Computed values

We ran r2SCAN+rVV10 on Np3Rb3S8V (R-3m, no. 166) and found that its V-site μ_spin magnitude (incl. SOC) is 2.29 μB and its total spin moment (SOC included) is 12.60 μB per formula unit. We ran DFT (r2SCAN) on MoPt3Si4 (Pnma, no. 62) and found that its mean Bader charge on molybdenum atoms is 0.37 e, its mean Bader charge on platinum atoms is -1.21 e and its mean Bader charge on silicon atoms is 0.81 e.